Simulation summary

Q: What does a collision-limit estimate on ωB97M-V//PBE0-D3(BJ) give for the gas-phase reaction GaCl3(NHMe2) → GaCl3 + HNMe2 (remark: not checked against measurements)?
A: The log10 of an upper bound on the high-pressure rate constant in s⁻¹ (200 °C) is 1.2, the log10 of an upper bound on the high-pressure rate constant in s⁻¹ (300 °C) is 4.2 and the log10 of an upper bound on the high-pressure rate constant in s⁻¹ (400 °C) is 6.3.